Simulation summary

Calculations on a HfMoCN(11-20) slab (space group P3m1) (5.9 Å thin film) with DFT (LDA) yield an average distance from each atom to its closest neighbor of 2.055 Å, a slab thickness between the outermost nuclei of 4.560 Å and a separation of the closest pair of atoms of 1.970 Å.
With DFT-PBE, we obtain for C substituting for P in Al3PAs2 (space group Imm2) (1 in 5) (remark: doubtful: it includes the strain energy of another functional's geometry) a substitution energy E_sub of 2.50 eV.
Calculations on V_O^0 (site 4 of 5) in K2TaNbO6 (space group Pm) (supercell size: 30 atoms) with DFT-PBEsol (remark: doubtful) yield a total magnetization of the cell of 0.371 Bohr magnetons and a largest single-site spin moment (m_max) of 0.065 Bohr magnetons.
With SevenNet-l3i5+D3(BJ) (machine-learned potential), we obtain for V_O^0 (next to 3 La and 1 Y) in La2YLuO6 (space group P3m1) (30-atom host supercell, chemical potentials taken from the elemental phases) an E_form of 6.63 eV.
With vdW-DF-cx, we obtain for a Li2NbBiO6(11-20) slab (space group R-3) (10.4 Å thin film) an IP of 7.09 eV.
Calculations on a sheet of CdI2O6 (space group P212121) (2-layer stack) with DFT (LDA) yield a calculated Eg (direct) of 3.012 eV.
With WC, we obtain for the (111) surface plane of elemental rhodium (Rh) (6.6 Å thin film) (remark: doubtful: it includes the strain energy of another functional's geometry) a surface energy per unit area of 2.38 J/m^2.
Calculations on BaSr3Zr2Sn2O12 (space group I4mm) with DFT-r2SCAN yield an electron effective mass of 0.33 mₑ.